Calculated properties

According to PET-OMAD-S (machine-learned potential), HfNi2Si2 (space group I4/mmm, #139) (biaxial ε∥ = -1.2%, (001) plane) has an E(ε) − E(0) of 2.342 meV atom⁻¹ and an average in-plane stress (σxx + σyy)/2 (tensile > 0) of -2.147 GPa. According to vdW-DF-cx, Cs2CuF6 (space group Fm-3m, #225) (-3% axial strain along [111] at fixed cross-section) (remark: doubtful) has an E(ε) − E(0) of 11.03 meV atom⁻¹ and a stress along the uniaxial loading direction (positive for tension) of -1.141 GPa. At the PET-MAD-S 1.6 (machine-learned potential) level, TiNbAlC (space group P-3m1, #164) (biaxial ε∥ = +0.75%, (0001) plane) shows an E(ε) − E(0) of 1.471 meV atom⁻¹ and an average in-plane stress (σxx + σyy)/2 (tensile > 0) of 2.189 GPa. At the rigid-ion Morse (force field) level, wadsleyite (Mg2SiO4) (space group Imma) (+1% uniaxial strain along [001], other dimensions held) shows an E(ε) − E(0) of 0.691 meV atom⁻¹ and a stress along the uniaxial loading direction (positive for tension) of 2.195 GPa.